Computed values

According to r²SCAN, La4O2N2Se [R3m] has a maximum electromechanical coupling coefficient k_t² of 12.8 %, a maximum longitudinal piezoelectric stress coefficient of 2.35 C/m2, a highest e31,f of a substrate-clamped film of 4.26 C/m2, a highest thin-film figure of merit for energy harvesting (e31,f²/ε) of 39.7 GPa, a d_h of 3.2 pC/N and a lowest eigenvalue of the piezoelectric strain tensor d_3jk (field along polar axis 3) of -2.2 pC/N.
At the r²SCAN level, BaMgF4 [Cmc21] shows a maximum electromechanical coupling coefficient k_t² of 5.5 %, a maximum longitudinal piezoelectric coefficient d_33 of 9.0 pC/N, a maximum longitudinal piezoelectric stress coefficient of 0.66 C/m2, a highest e31,f of a substrate-clamped film of 0.82 C/m2, a g_33,max of 113.0 mV m/N and a highest thin-film figure of merit for energy harvesting (e31,f²/ε) of 5.7 GPa.